Calculated properties

amorphous oxide of Ga and Zn in the atomic ratio 2:1, O atom (bonded to 2 Ga and 1 Zn; 2.97 Å from the defect) at an O vacancy holding one H (charge -1; as H on metal; the missing O was bonded to 3 Ga; nearest metals Ga at 1.2 Å, Ga at 1.8 Å, Ga at 2.8 Å, Ga at 2.9 Å and Zn at 3.5 Å) by r2SCAN (remark: such values missed their lab check; a learned potential made the glass; metals trap two of the electrons; the sign means little, as η is near 1) -> quadrupole coupling C_Q of ¹⁷O -3.73 MHz, field-gradient asymmetry η 0.99
amorphous oxide of In and Ga in the atomic ratio 2:1, In atom (bonded to 7 O; 3.80 Å from the defect) at an O vacancy holding one H (charge -1; as H on metal; the missing O was bonded to 1 In and 2 Ga; nearest metals Ga at 1.7 Å, Ga at 1.9 Å, In at 1.9 Å, In at 3.2 Å and In at 3.3 Å) by HSE06 on r2SCAN geometries (remark: such values missed their lab check, which had only other elements; a learned potential made the glass; it may ionize in a larger cell; metals trap two of the electrons, and in HSE06 such forms are almost never as stable as charge +1) -> quadrupole coupling C_Q of ¹¹⁵In 161 MHz
an α-In2Se3-type monolayer of Ga2S2Se (S-Ga-Se-Ga-S from the bottom), in a form that is polar, but stacked as AbBaC, on the polar form's lattice by PBEsol (remark: not checked against measurements) -> energy relative to the polar form 2.63 meV per 5-atom cell
amorphous oxide of In and Zn in the atomic ratio 1:2, Zn atom (bonded to 5 O; 3.35 Å from the defect) at interstitial H (charge +1; as a hydroxyl; nearest metals Zn at 2.3 Å, In at 2.7 Å, Zn at 2.8 Å, In at 2.9 Å and Zn at 3.0 Å) by r2SCAN (remark: not checked against measurements; a learned potential made the glass; includes a lasting rearrangement of the glass; without the cell's charged background, about 0.2 eV higher per unit of positive charge; with the core hole its sign may differ) -> initial-state Zn 1s binding-energy shift (relative to its element's mean in the defect-free film) -0.18 eV, initial-state Zn 1s binding-energy shift (relative to the same atom without the defect) -0.16 eV
silicon [#227], Pd interstitial at the perfect screw dislocation, Burgers vector 1/2⟨110⟩, line along ⟨110⟩, core structure: glide set, reconstructed with a double period, one defect per 15.4 Å of line by r2SCAN (remark: this method missed its lab check) -> binding energy to the dislocation (positive if they attract, Fermi level 0.21 eV above the valence band) 1.14 eV, binding energy to the dislocation (positive if they attract, Fermi level 0.57 eV above the valence band) 1.14 eV
rutile germanium oxide, gold dopant on a germanium site (AuGe), spin magnetic moments of 1 and 2 μB in charge states 0 and -1, respectively by DD-r2SCAN (remark: such barriers missed their lab check, and real ones can be far lower) -> classical capture barrier from the configuration-coordinate curves (electron capture at charge 0) 0.08 eV, Marcus capture barrier (electron capture at charge 0) 0.10 eV, Marcus capture barrier (hole capture at charge -1) 0.69 eV
a 5-layer stack of H-MoTe2 in AbA BcB CaC BcB CaC stacking, sites lettered from the bottom, anions in capitals by LDA (remark: not checked against measurements) -> lattice constant (fixed at the lone layer's) 3.465 Å, electrostatic potential step (vacuum above minus below) -139.8 mV, out-of-plane 2D polarization (positive upward) -1.238 pC/m
amorphous In-Zn oxide (In:Zn = 1:3), O atom (bonded to 1 In and 3 Zn; 2.60 Å from the defect) at an O vacancy holding one H (charge -1; as H on metal; the missing O was bonded to 1 In and 3 Zn; nearest metals In at 1.5 Å, Zn at 1.8 Å, Zn at 1.9 Å, Zn at 2.2 Å and In at 3.3 Å) by r2SCAN (remark: such values missed their lab check; a learned potential made the glass; it may ionize in a larger cell; metals trap two of the electrons, and in HSE06 such forms are almost never as stable as charge +1) -> quadrupole coupling C_Q of ¹⁷O -1.96 MHz, field-gradient asymmetry η 0.49